formula & system & theory & remark & result \\
\hline
oxygen vacancy in TiN(001)/m-HfO$_2$(010)/TiN(001) stack with 7.5 extra O atoms per nm² & at interface 1, 1.6 Å away from the last atomic plane of the electrode, bonded to 1×Hf and 1×Ti, 9.4×10¹³ cm⁻² & hybrid DFT (HSE06) & one site in one model; only metastable here; not checked against measurements & defect formation energy, E$_F$ set by the metal electrode, μ from the total energy of the O$_2$ molecule 3.74 eV; scavenging energy to move this site's O into the electrode (negative if favourable), on an inner site of the electrode's N, which is pushed towards the interface or into it 3.17 eV; oxygen scavenging energy of this site, with the O filling an existing N vacancy of the electrode (negative = favorable) -1.00 eV; reaction energy for moving this site's oxygen atom to the nearer interface (negative = exothermic) 1.48 eV \\
O vacancy in an W(110)–a-HfO$_2$–W(110) sandwich containing 6.2 surplus O atoms per nm² & at interface 2, 1.4 Å away from the last atomic plane of the electrode, bonded to 1×Hf and 3×W, 8.8×10¹³ cm⁻² & LAK & one site in one model; not checked against measurements & defect formation energy, E$_F$ set by the metal electrode, μ from the total energy of the O$_2$ molecule 4.76 eV; energy to transfer this site's O into an inner interstitial site of the electrode (negative if energetically favourable) 5.24 eV; reaction energy for moving this site's oxygen atom to the nearer interface (negative = exothermic) 0.49 eV \\